First-principles data

Formula	Symmetry	System	Functional	Result
Sr2TaNO3	Immm	+1.5% biaxial strain in the (001) plane	PET-OMat-S (machine-learned potential)	volume 15 Å³/atom
Li₄UO₅	I4/m, no. 87	-	N12	lowest optical phonon at the zone centre (negative if imaginary) 178.0 cm⁻¹; mean electronic relative permittivity 4.226; long-wavelength refractive index (mean over directions) 2.056; birefringence (extraordinary less ordinary index) 0.081
V2NbB4	Immm	on the lattice of Zr2NbB4	rev-vdW-DF2	density of states within about 0.2 eV of the Fermi level 0.547 states/eV per atom
MgNbFeAl	F-43m	-	PBEsol	bulk modulus 149 GPa